DFT results

N incorporated interstitially just under the mixed Al–Ni termination of NiAl(110), the most weakly bound atom of an adsorbed layer of 10.0 N atoms/nm² (7 per cell), with the others left on the surface, most stable site 2.15 to 4.3 Å deep | RPBE on rescaled rev-vdW-DF2 geometries (remark: the same calculation in rev-vdW-DF2 missed its lab check on pure metals; the layer reconstructs the surface, and other reconstructions may be lower; reference state: metastable, as a structure with a displaced host atom lies over 1 eV lower) | relative energy (on-surface nitrogen taken as zero): 1.09 eV